First-principles data

We ran HSE06 on r²SCAN geometries on an In atom (bonded to 5 O at 2.10 to 2.20 Å) in a-InGaZnO4 (pristine, quenched model 1) (remark: such values missed their lab check, which had only other elements; a learned potential made the glass; the sign means little, as η is near 1) and found that its ¹¹⁵In quadrupolar coupling constant C_Q is -164 MHz.